Relaxed structures from a DFT study of H2 adsorbed on hydroxylated monoclinic HfO2(001), with 7.6 bridging OH per nm²

They can include metastable forms and reference structures, such as a clean host or a free molecule. Learned potentials proposed many of the starting structures, and made any amorphous part.

A slab (H18Hf32O72), relaxed in r2SCAN+rVV10 with the first 36 atoms held:
122
Lattice="10.179 0 0 0 10.3684 0 0 0 28" pbc="T T F"
H 3.292 1.962 5
H 8.381 1.962 5.001
H 3.289 7.146 5
H 8.379 7.145 5
O 3.831 1.323 5.473
O 8.92 1.323 5.473
O 3.829 6.508 5.472
O 8.919 6.507 5.472
H 0.565 0.193 5.641
H 5.654 0.192 5.641
H 0.564 5.377 5.64
H 5.653 5.374 5.643
O 4.339 3.885 5.775
O 9.429 3.885 5.775
O 4.34 9.069 5.774
O 9.429 9.069 5.774
O 1.188 0.791 6.1
O 6.277 0.791 6.099
O 1.187 5.975 6.099
O 6.276 5.973 6.1
Hf 2.993 4.966 6.691
Hf 8.083 4.966 6.691
Hf 2.994 10.15 6.691
Hf 8.083 10.15 6.691
Hf 5.069 2.405 6.925
Hf 10.159 2.406 6.925
Hf 5.069 7.59 6.924
Hf 10.158 7.59 6.924
O 1.733 3.438 7.218
O 6.823 3.437 7.218
O 1.733 8.621 7.218
O 6.823 8.621 7.218
O 3.591 1.225 8.029
O 8.681 1.225 8.029
O 3.591 6.409 8.028
O 8.681 6.409 8.028
O 4.034 3.887 8.312
O 9.123 3.887 8.312
O 4.034 9.072 8.312
O 9.123 9.072 8.313
O 0.815 1.643 8.835
O 5.905 1.642 8.834
O 0.815 6.827 8.834
O 5.904 6.827 8.834
Hf 2.463 2.771 9.203
Hf 7.552 2.771 9.203
Hf 2.463 7.955 9.202
Hf 7.552 7.956 9.203
Hf 4.7 0.217 9.656
Hf 9.789 0.218 9.656
Hf 4.699 5.402 9.655
Hf 9.789 5.402 9.655
O 1.297 4.257 9.947
O 6.386 4.257 9.948
O 1.298 9.444 9.945
O 6.387 9.442 9.95
O 3.13 1.327 10.598
O 8.219 1.327 10.598
O 3.13 6.511 10.596
O 8.219 6.511 10.597
O 3.622 3.839 10.877
O 8.711 3.839 10.877
O 3.624 9.023 10.877
O 8.712 9.024 10.88
O 0.362 0.904 11.534
O 5.452 0.904 11.535
O 0.361 6.088 11.532
O 5.452 6.09 11.532
Hf 2.055 4.948 11.819
Hf 7.144 4.948 11.82
Hf 2.055 10.131 11.819
Hf 7.147 10.134 11.824
Hf 4.285 2.398 12.273
Hf 9.376 2.4 12.273
Hf 4.291 7.585 12.273
Hf 9.377 7.583 12.273
O 0.858 3.511 12.628
O 5.945 3.511 12.627
O 0.864 8.685 12.619
O 5.954 8.692 12.628
O 2.707 1.28 13.172
O 7.802 1.283 13.173
O 2.717 6.464 13.169
O 7.8 6.467 13.172
O 3.17 3.947 13.439
O 8.259 3.948 13.437
O 3.174 9.131 13.438
O 8.267 9.136 13.448
O 4.992 1.76 14.27
O 10.086 1.761 14.271
O 5.003 6.942 14.272
O 10.094 6.934 14.266
Hf 1.677 2.761 14.543
Hf 6.762 2.761 14.542
Hf 1.682 7.938 14.537
Hf 6.769 7.949 14.548
Hf 3.741 0.214 14.793
Hf 8.835 0.221 14.804
Hf 3.749 5.398 14.79
Hf 8.835 5.398 14.79
O 0.48 4.396 15.342
O 5.572 4.399 15.343
O 0.484 9.568 15.315
O 5.567 9.586 15.335
O 2.39 1.292 15.721
O 7.452 1.281 15.711
O 2.4 6.473 15.716
O 7.492 6.479 15.719
H 1.101 5.004 15.793
H 6.193 5.005 15.796
H 1.098 10.166 15.786
H 6.189 10.209 15.768
O 2.921 3.846 15.995
O 8.012 3.841 15.992
O 2.915 9.03 15.995
O 8.009 9.037 16.008
H 3.455 3.203 16.465
H 8.561 3.207 16.458
H 3.447 8.388 16.471
H 8.545 8.386 16.468
H 0.05 1.274 17.288
H 9.501 1.176 17.427

A slab (H18Hf32O72), relaxed in r2SCAN+rVV10 with the first 36 atoms held:
122
Lattice="10.179 0 0 0 10.3684 0 0 0 28" pbc="T T F"
H 3.292 1.962 5
H 8.381 1.962 5.001
H 3.289 7.146 5
H 8.379 7.145 5
O 3.831 1.323 5.473
O 8.92 1.323 5.473
O 3.829 6.508 5.472
O 8.919 6.507 5.472
H 0.565 0.193 5.641
H 5.654 0.192 5.641
H 0.564 5.377 5.64
H 5.653 5.374 5.643
O 4.339 3.885 5.775
O 9.429 3.885 5.775
O 4.34 9.069 5.774
O 9.429 9.069 5.774
O 1.188 0.791 6.1
O 6.277 0.791 6.099
O 1.187 5.975 6.099
O 6.276 5.973 6.1
Hf 2.993 4.966 6.691
Hf 8.083 4.966 6.691
Hf 2.994 10.15 6.691
Hf 8.083 10.15 6.691
Hf 5.069 2.405 6.925
Hf 10.159 2.406 6.925
Hf 5.069 7.59 6.924
Hf 10.158 7.59 6.924
O 1.733 3.438 7.218
O 6.823 3.437 7.218
O 1.733 8.621 7.218
O 6.823 8.621 7.218
O 3.591 1.225 8.029
O 8.681 1.225 8.029
O 3.591 6.409 8.028
O 8.681 6.409 8.028
O 4.033 3.887 8.313
O 9.124 3.887 8.313
O 4.034 9.071 8.312
O 9.123 9.072 8.312
O 0.815 1.643 8.834
O 5.905 1.643 8.834
O 0.815 6.827 8.834
O 5.904 6.827 8.834
Hf 2.462 2.772 9.204
Hf 7.552 2.771 9.202
Hf 2.462 7.955 9.202
Hf 7.552 7.955 9.202
Hf 4.699 0.218 9.655
Hf 9.789 0.218 9.655
Hf 4.699 5.402 9.655
Hf 9.79 5.402 9.656
O 1.298 4.258 9.95
O 6.388 4.259 9.945
O 1.296 9.441 9.948
O 6.386 9.441 9.947
O 3.129 1.327 10.598
O 8.219 1.327 10.597
O 3.129 6.511 10.597
O 8.22 6.511 10.597
O 3.622 3.839 10.88
O 8.713 3.838 10.877
O 3.622 9.023 10.876
O 8.711 9.023 10.877
O 0.363 0.906 11.532
O 5.451 0.904 11.532
O 0.363 6.089 11.535
O 5.452 6.088 11.533
Hf 2.058 4.95 11.824
Hf 7.144 4.947 11.819
Hf 2.055 10.133 11.82
Hf 7.145 10.133 11.819
Hf 4.287 2.399 12.274
Hf 9.381 2.401 12.273
Hf 4.287 7.584 12.273
Hf 9.375 7.583 12.273
O 0.864 3.509 12.629
O 5.954 3.501 12.619
O 0.855 8.695 12.627
O 5.947 8.695 12.627
O 2.71 1.283 13.172
O 7.806 1.28 13.169
O 2.712 6.467 13.173
O 7.797 6.465 13.172
O 8.264 3.947 13.439
O 3.177 3.952 13.448
O 3.17 9.132 13.437
O 8.26 9.131 13.439
O 5.004 1.75 14.266
O 10.093 1.758 14.273
O 4.997 6.945 14.27
O 10.081 6.944 14.27
Hf 1.679 2.765 14.548
Hf 6.771 2.754 14.537
Hf 1.673 7.945 14.542
Hf 6.766 7.945 14.543
Hf 3.746 0.214 14.79
Hf 8.839 0.213 14.79
Hf 3.745 5.405 14.803
Hf 8.831 5.399 14.793
O 0.478 4.401 15.336
O 5.573 4.383 15.315
O 0.482 9.583 15.343
O 5.569 9.579 15.342
O 2.402 1.295 15.72
O 7.49 1.289 15.716
O 2.364 6.466 15.711
O 7.48 6.477 15.721
H 1.099 5.024 15.77
H 6.186 4.981 15.789
H 1.103 10.189 15.797
H 6.19 10.186 15.795
O 8.004 3.847 15.995
O 2.92 3.853 16.008
O 2.922 9.026 15.992
O 8.01 9.031 15.995
H 3.456 3.203 16.467
H 8.536 3.204 16.471
H 3.471 8.391 16.458
H 8.544 8.387 16.464
H 5.157 6.463 17.29
H 4.429 6.358 17.428

A slab (H18Hf32O72), relaxed in r2SCAN+rVV10 with the first 36 atoms held:
122
Lattice="10.179 0 0 0 10.3684 0 0 0 28" pbc="T T F"
H 3.292 1.962 5
H 8.381 1.962 5.001
H 3.289 7.146 5
H 8.379 7.145 5
O 3.831 1.323 5.473
O 8.92 1.323 5.473
O 3.829 6.508 5.472
O 8.919 6.507 5.472
H 0.565 0.193 5.641
H 5.654 0.192 5.641
H 0.564 5.377 5.64
H 5.653 5.374 5.643
O 4.339 3.885 5.775
O 9.429 3.885 5.775
O 4.34 9.069 5.774
O 9.429 9.069 5.774
O 1.188 0.791 6.1
O 6.277 0.791 6.099
O 1.187 5.975 6.099
O 6.276 5.973 6.1
Hf 2.993 4.966 6.691
Hf 8.083 4.966 6.691
Hf 2.994 10.15 6.691
Hf 8.083 10.15 6.691
Hf 5.069 2.405 6.925
Hf 10.159 2.406 6.925
Hf 5.069 7.59 6.924
Hf 10.158 7.59 6.924
O 1.733 3.438 7.218
O 6.823 3.437 7.218
O 1.733 8.621 7.218
O 6.823 8.621 7.218
O 3.591 1.225 8.029
O 8.681 1.225 8.029
O 3.591 6.409 8.028
O 8.681 6.409 8.028
O 4.034 3.887 8.312
O 9.123 3.887 8.312
O 4.034 9.072 8.312
O 9.123 9.072 8.313
O 0.815 1.643 8.835
O 5.905 1.642 8.834
O 0.815 6.827 8.834
O 5.904 6.827 8.834
Hf 2.463 2.771 9.203
Hf 7.552 2.771 9.203
Hf 2.463 7.955 9.202
Hf 7.552 7.956 9.203
Hf 4.7 0.217 9.656
Hf 9.789 0.218 9.656
Hf 4.699 5.402 9.655
Hf 9.789 5.402 9.655
O 1.297 4.257 9.947
O 6.386 4.257 9.948
O 1.298 9.444 9.945
O 6.387 9.442 9.949
O 3.13 1.327 10.598
O 8.219 1.327 10.598
O 3.13 6.511 10.596
O 8.219 6.511 10.597
O 3.622 3.839 10.877
O 8.711 3.839 10.877
O 3.624 9.023 10.877
O 8.712 9.024 10.88
O 0.362 0.904 11.534
O 5.452 0.904 11.535
O 0.361 6.088 11.532
O 5.452 6.09 11.532
Hf 2.055 4.948 11.819
Hf 7.144 4.948 11.82
Hf 2.055 10.131 11.819
Hf 7.147 10.134 11.823
Hf 4.285 2.398 12.273
Hf 9.377 2.4 12.273
Hf 4.291 7.585 12.273
Hf 9.377 7.583 12.273
O 0.858 3.511 12.628
O 5.945 3.511 12.627
O 0.864 8.685 12.619
O 5.954 8.692 12.628
O 2.707 1.28 13.172
O 7.802 1.283 13.173
O 2.717 6.464 13.168
O 7.8 6.467 13.172
O 3.17 3.947 13.439
O 8.259 3.948 13.437
O 3.174 9.131 13.438
O 8.267 9.136 13.448
O 4.992 1.76 14.27
O 10.086 1.76 14.271
O 5.003 6.942 14.272
O 10.094 6.934 14.266
Hf 1.677 2.761 14.543
Hf 6.762 2.761 14.542
Hf 1.682 7.938 14.537
Hf 6.769 7.949 14.548
Hf 3.741 0.214 14.793
Hf 8.835 0.221 14.804
Hf 3.749 5.397 14.79
Hf 8.835 5.398 14.79
O 0.48 4.395 15.342
O 5.572 4.399 15.343
O 0.484 9.568 15.315
O 5.568 9.586 15.335
O 2.39 1.292 15.721
O 7.452 1.281 15.711
O 2.4 6.473 15.716
O 7.491 6.479 15.719
H 1.101 5.003 15.793
H 6.193 5.006 15.796
H 1.098 10.166 15.786
H 6.189 10.209 15.768
O 2.921 3.846 15.995
O 8.012 3.841 15.992
O 2.915 9.03 15.995
O 8.01 9.037 16.007
H 3.455 3.203 16.465
H 8.562 3.207 16.457
H 3.447 8.388 16.471
H 8.546 8.386 16.467
H 0.056 1.285 17.286
H 9.506 1.186 17.424
